Calculated properties

stannite Cu2ZnSiS4 in I-42m, Ga substituting for Zn, 1 in 4 / DD-RSH-CAM (remark: doubtful) / net spin moment of the cell 0.500 μB / largest spin moment on one atom 0.158 μB
double perovskite strontium aluminum niobate, arsenic substituting for oxygen (As_O), 1 of 24 replaced / GAM / net spin moment of the cell 1.001 μB / largest spin moment on one atom 0.326 μB
K2NaFeO3 in Cmme, #67, nitrogen substituting for oxygen (N_O) (next to 1 Fe), 1 of 12 replaced / DFT (r2SCAN) / net spin moment of the cell 1 μB / largest spin moment on one atom 3.662 μB
alpha-cristobalite GeO2 in P41212, Ir substituting for Ge, 1 in 8 / OFR2 / net spin moment of the cell 3 μB / largest spin moment on one atom 1.736 μB
MgVO3 in Cmcm, Mo substituting for Mg, 16.7% Mo / AM05 / net spin moment of the cell 8 μB / largest spin moment on one atom 1.240 μB
Ra2AsI in R-3m, #166, neutral native iodine interstitial (I_i), 28 atoms per supercell / TASK / net spin moment of the cell 1 μB
YTaO4 (yttrium orthotantalate) in Pmn21, #31, neutral yttrium-on-tantalum antisite (Y_Ta), 24 atoms per supercell / r2SCAN+D3(BJ)-ATM / net spin moment of the cell 2 μB / largest spin moment on one atom 0.572 μB
wolframite-type zinc molybdenum oxide, vanadium substituting for zinc, 1 of 4 replaced / r2SCAN+D3(BJ) / net spin moment of the cell 3 μB / largest spin moment on one atom 1.843 μB
Sr3AsClBr2 in P4/mmm, #123, sulfur substituting for bromine (S_Br), 1 of 8 replaced / hybrid DFT (HSE06) (remark: doubtful) / net spin moment of the cell 0.250 μB / largest spin moment on one atom 0.025 μB
CuGaW2O8 in C2/c, #15, zinc substituting for gallium (Zn_Ga), 1 of 4 replaced / DFT (PBEsol) / net spin moment of the cell 1 μB / largest spin moment on one atom 0.221 μB
MnGa2O4 (manganese gallium oxide) in I-4, #82, neutral gallium vacancy (V_Ga) (site 1 of 2), 35 atoms per supercell / mBEEF / net spin moment of the cell 22 μB / largest spin moment on one atom 4.516 μB
TiS3 in P21/m, Cr substituting for Ti, 1 in 8 / v2-sregTM / net spin moment of the cell 2.006 μB / largest spin moment on one atom 2.172 μB
ordered AlAs0.8Sb0.2 in Cm, #8, neutral arsenic vacancy (V_As) (site 4 of 4), 50 atoms per supercell / DFT (PBEsol) (remark: doubtful: the moment doesn't fit the electron count, so bands are partly filled on this k-mesh) / net spin moment of the cell 0.744 μB / largest spin moment on one atom 0.082 μB
PdNi7 in Fm-3m, #225, cadmium substituting for palladium (Cd_Pd), 1 of 4 replaced / optPBE-vdW (remark: doubtful) / net spin moment of the cell 16.73 μB
α-KB3H8, Zn substitutional on B (4-fold site), 16.7% Zn / DFT (PBEsol) / net spin moment of the cell 1 μB / largest spin moment on one atom 0.187 μB
LaMnSiN in P4/nmm, Fe substituting for Mn, 1 in 8 / HSEsol / net spin moment of the cell 23.62 μB / largest spin moment on one atom 3.477 μB
ordered Cd0.8Zn0.2Se0.2Te0.8 in Cm, #8, neutral cadmium vacancy (V_Cd) (site 3 of 4), 30 atoms per supercell / r2SCAN+rVV10 (remark: doubtful: the moment doesn't fit the electron count, so bands are partly filled on this k-mesh) / net spin moment of the cell 0.778 μB / largest spin moment on one atom 0.117 μB
NaSr3TaO6 in R-3c, #167, neutral sodium vacancy (V_Na), 44 atoms per supercell / DFT (r2SCAN) / net spin moment of the cell 1 μB / largest spin moment on one atom 0.137 μB
β-ZnP2 in P21/c, B substituting for P (site 4 of 4), 1 in 16 / DFT (PBEsol) (remark: doubtful) / net spin moment of the cell 0.274 μB / largest spin moment on one atom 0.041 μB
monoclinic hafnium(IV) oxide in P21/c, #14, cadmium substituting for hafnium (Cd_Hf), 12.5% Cd-doped / DFT (PBEsol) / net spin moment of the cell 2 μB / largest spin moment on one atom 0.358 μB
MgCoF5 in C2/c, #15, neutral fluorine vacancy (V_F) (site 3 of 3), 28 atoms per supercell / DFT (PBEsol) (remark: not the ground state) / net spin moment of the cell 15 μB / largest spin moment on one atom 2.974 μB
Ba3SrNb2O9 in P-3m1, #164, rubidium substituting for barium (Rb_Ba) (12-fold site), 1 of 9 replaced / DFT (PBEsol) / net spin moment of the cell 1 μB / largest spin moment on one atom 0.127 μB
SiN2 in Pa-3, As substituting for Si, 1 in 8 / LAK / net spin moment of the cell 0.997 μB / largest spin moment on one atom 0.248 μB
BaB2GeO6 in R-3, #148, nitrogen substituting for oxygen (N_O), 1 of 24 replaced / DFT (PBEsol) / net spin moment of the cell 1 μB / largest spin moment on one atom 0.464 μB